Calculated properties

* cubic magnesium orthogermanate in Fd-3m: G0W0 with the Bethe-Salpeter equation (from r2SCAN) calculated optical gap by G0W0 and the Bethe-Salpeter equation 6.11 eV, energy of the lowest direct exciton by G0W0 and the Bethe-Salpeter equation 6.11 eV, calculated binding energy of the exciton that the optical gap counts 0.45 eV; vs experiment: Mg2GeO4 (spinel, Fd-3m): optical gap = 5.1 eV (film, spectroscopic ellipsometry)
* trigonal Mo2Te3Se in P3m1: G0W0 with the Wannier-Mott model (from r2SCAN) (remark: estimated for the indirect exciton, with the direct one at 1.00 eV, and with the binding by the Wannier-Mott model) calculated optical gap by G0W0 and the Bethe-Salpeter equation 0.91 eV